Computed values

Q: What does PBEsol give for interstitial As at the Σ19 (331)[1-10] symmetric tilt grain boundary in diamond-cubic Si (charge 0, one solute atom per 0.97 nm²) (remark: not checked against measurements)?
A: The segregation energy from an interstitial site in bulk Si (negative if bound) (most stable site) is -1.59 eV.